Simulation summary

Q: What does rMS-RPBEl give for Ni4Cu3 in R3 (on the lattice of Pt4Cu3)?
A: The calculated band gap is 0.00 eV.

Q: What does PET-OMat-S (machine-learned potential) give for HfTiSi in No. 189 (remark: without LO-TO splitting)?
A: The ω_max(Γ) is 433 cm-1.